crystal  symmetry  method  result
Mg5PdAu2In2  P4/mbm  r2SCAN meta-GGA  reflectivity at 450 nm 81 %; reflectivity at 550 nm 83 %; reflectivity at 633 nm 83 %; reflectivity at 650 nm 83 %
orthorhombic WRuP  Pnma, #62  r2SCAN meta-GGA  average Bader volume of W 13.8 Å^3; average Bader volume of Ru 13.8 Å^3; average Bader volume of P 12.7 Å^3
monoclinic Bi2MgRhO6  P21/c, #14  r2SCAN meta-GGA  stiffness coefficient c46 0.9 GPa
AgSi23  Pm-3n  r2SCAN meta-GGA  average Bader volume of Ag 20.5 Å^3; average Bader volume of Si 21.2 Å^3